K4Li4SeSTe2 (No. 107) by WC => energy of mixing from K2Li2SeTe and K2Li2STe in the P4mm structure -0.040 meV/atom